Calculated properties

1. La4SiO8 (Pnma), Zr on La's site, site 4c at 0.01 0.25 0.01: r2SCAN with HSE06 band edges emission FWHM at 300 K for hole capture in charge state 0 0.60 eV
2. orthorhombic HgCdS₂ (Pna2₁), V_Hg center: HSE06 trap level E_t − E_v (4+/2+) 0.11 eV, trap depth E_c − E_t (4+/2+) 1.21 eV, trap level E_t − E_v (2+/0) 0.75 eV, trap depth E_c − E_t (2+/0) 0.57 eV, trap level E_t − E_v (0/2−) 0.80 eV, trap depth E_c − E_t (0/2−) 0.52 eV
3. rhombohedral K₃Ag₃As₂ (R3̄m), Ge_As center, at the allowed chemical potentials that minimize its formation energy: r2SCAN+rVV10 with HSE06 band edges formation energy in the +1 charge state with the Fermi level at the valence band maximum 0.78 eV, formation energy in the 0 charge state with the Fermi level at the valence band maximum 0.95 eV, formation energy in the -1 charge state with the Fermi level at the valence band maximum 1.73 eV
4. cubic Y₂O₃, Hf_Y–Oᵢ complex: HSE06 trap level E_t − E_v (2+/+) 0.42 eV, trap depth E_c − E_t (2+/+) 5.24 eV, trap level E_t − E_v (+/−) 1.85 eV, trap depth E_c − E_t (+/−) 3.81 eV, trap level E_t − E_v (−/2−) 5.58 eV, trap depth E_c − E_t (−/2−) 0.07 eV
5. orthorhombic Ba₂BiInS₅ (Cmc2₁), (010) face, S termination above S, from the bulk band edges: HSE06 conduction band minimum below the vacuum level 4.05 eV
6. cubic MgHg₃S₄ (P4̄3m), Hᵢ center: DD-RSH-CAM trap level E_t − E_v (+/0) 1.71 eV, trap depth E_c − E_t (+/0) 0.00 eV
7. monoclinic Zn₃Se₂S (Cc): r2SCAN atomic volume 21.6 A^3/atom
8. cubic LaTiO3 (Pm-3m), (310) surface, ending in LaTiO over 2 O: r2SCAN E_vac − E_F 2.30 eV
9. AlN, Li_Al–Mg_Al complex: PBE0 trap level E_t − E_v (+/0) 0.72 eV, trap level E_t − E_v (0/−) 1.29 eV, trap level E_t − E_v (−/2−) 1.96 eV, trap level E_t − E_v (2−/3−) 3.09 eV
10. Zr₂NiPAs (P6₃/mmc), random alloy: r2SCAN average Zr–P bond length 2.62 Å, average Zr–As bond length 2.69 Å, average Ni–P bond length 2.17 Å, average Ni–As bond length 2.26 Å
11. monoclinic FeGe, Fe and Ge on each other's sites, charge: 0: r2SCAN energy cost of swapping two nearby atoms 1.51 eV
12. orthorhombic SrAl₂S₄ (Fddd), La_Sr center, Wyckoff position 8a at (0.12, 0.12, 0.12), chemical potentials most favourable to the defect: r2SCAN with HSE06 band edges (remark: further charges may be stable) midgap formation energy -0.44 eV
13. c-BN, (110) face, half a plane of BN termination above BN: r2SCAN perpendicular relaxation of the outermost boron atoms away from the slab's central plane -0.14 Å, perpendicular relaxation of the outermost nitrogen atoms away from the slab's central plane 0.01 Å
14. Nb2PdSe2S4 (C2/m), (40-1) surface, ending in Se over S, Nb, S and Pd: r2SCAN+rVV10 perpendicular relaxation of the outermost selenium atoms away from the slab's central plane -0.92 Å
15. tetragonal CaIn (I4/mmm), (001) face, 4 In termination above Ca: r2SCAN E_vac − E_F 4.17 eV
16. Mn3CoAl4 (P4/mmm), (001) surface, ending in Mn over Al, Mn and Al: r2SCAN E_vac − E_F 3.74 eV
17. tetragonal Ag₂VF₆ (P4₂/mnm), (001) face, Ag termination above 2 F: r2SCAN+U perpendicular relaxation of the outermost silver atoms away from the slab's central plane -0.26 Å
18. rhombohedral Sb₁₆Te₃ (R3̄m), (101̄4) face, Sb termination above Sb, Sb, Te and Sb and, on the other side, Te termination above Sb: r2SCAN+rVV10 average surface energy 0.49 J m-2, mean tensile surface stress τ (in-plane average) 0.9 N/m
19. wolframite-type MgMoO4 (P2/c), F on O's site, site 4g at 0.28 0.39 0.06, in the growth that favours it most: r2SCAN with HSE06 band edges (remark: further charges may be stable) formation energy in the +1 charge state with the Fermi level at the valence band maximum -2.65 eV, formation energy in the 0 charge state with the Fermi level at the valence band maximum 0.27 eV
20. tetragonal CeCo₂Ge₂ (I4/mmm), (103) face, Co termination above Ge: r2SCAN specific surface energy 1.31 J m-2
21. monoclinic Ba₃P₁₄ (P2₁/c), (010) face, half a plane of Ba termination above P, from the bulk band edges: r2SCAN conduction band minimum below the vacuum level 2.10 eV
22. Sr2ZnMoO6 (I4/m), N on O's site, site 4e at 0 0 0.26: HSE06 trap level E_t − E_v (3+/2+) 1.30 eV, trap depth E_c − E_t (3+/2+) 2.34 eV
23. tetragonal CaCo₂Ge₂ (I4/mmm), (001) face, half a plane of Ca termination above Ge: r2SCAN site-projected magnetic moment of the outermost Co atoms 0.75 μB
24. CaSc2O4 (Fd-3m), interstitial H, in the growth that favours it most: r2SCAN with HSE06 band edges formation energy in the +1 charge state with the Fermi level at the valence band maximum -1.58 eV, formation energy in the -1 charge state with the Fermi level at the valence band maximum 6.30 eV